Simulation summary

r2SCAN gives Au6InSn (space group P4/mmm) a shortest Au–Au bond length of 2.96 Å, a nearest-neighbour Au–In distance of 2.96 Å and a nearest-neighbour Au–Sn distance of 2.97 Å.
r2SCAN gives Hf2IrGa2 (space group P4/mnc) a reflectance at 450 nm of 48 %, a reflectance at 550 nm of 49 %, a reflectance at 633 nm of 53 % and a reflectance at 650 nm of 54 %.
r2SCAN predicts that Ca3YZr2As6 (space group C2/m) has a nearest-neighbour Zr–As distance of 2.76 Å, a nearest-neighbour Y–As distance of 2.87 Å and a nearest-neighbour Ca–As distance of 2.91 Å.
r2SCAN gives Cu6FeGeS8 (space group F-43m) a shear modulus of 28.2 GPa, a Young modulus of 76.2 GPa, a negative ratio of transverse to axial strain of 0.35, a density of 4.46 g/cm³, a bulk modulus under hydrostatic loading of 84.5 GPa and an A^U of 0.66.
r2SCAN gives Cs2GdYO4 (space group P-3m1) an average electron effective mass of 0.52 mₑ.
r2SCAN gives BaPt2SbAs (space group P21/m) a barium electric field gradient (Vzz) of -4.20 ×10²¹ V/m², an EFG asymmetry (Ba) of 0.32, a size of the Ba NMR quadrupolar coupling CQ of 24.0 MHz, a highest nuclear quadrupole resonance frequency of barium of 12.2 MHz, an antimony electric field gradient (Vzz) of 6.61 ×10²¹ V/m² and an EFG asymmetry (Sb) of 0.05.
r²SCAN+rVV10 predicts that Sr5SnTe6 (space group C2/m) has a tin electric field gradient (Vzz) of -0.192 ×10²¹ V/m² and an EFG asymmetry (Sn) of 0.24.
r2SCAN predicts that trigonal NaLiSO4 has an average electron effective mass of 0.58 mₑ.